Calculated properties

compound & space group & theory & remark & ω$_{max}$(Γ) [1/cm] \\
\hline
RuBi$_6$O$_{12}$ & P-1 & DFT-r2SCAN & without LO-TO splitting & 665 \\
Hg$_2$RaF$_8$ & I422 & DFT-r2SCAN & has imaginary modes; without LO-TO splitting & 483 \\
ilmenite-type TiZnO$_3$ & R-3 & DFT-r2SCAN & without LO-TO splitting & 704 \\
Mo$_3$AlSr$_6$O$_{14}$ & C2 & r2SCAN+U & without LO-TO splitting & 774 \\
CsGaUO$_{10}$P$_2$ & P-1 & DFT-r2SCAN & without LO-TO splitting & 1163 \\
CaSrGe$_2$N$_4$ & I-4 & DFT-r2SCAN & without LO-TO splitting & 781 \\
Bi$_3$Sr$_5$ & P6$_3$/mcm & r2SCAN+rVV10 & without LO-TO splitting & 155 \\
ilmenite-type SnMgO$_3$ & - & DFT-r2SCAN & without LO-TO splitting & 640 \\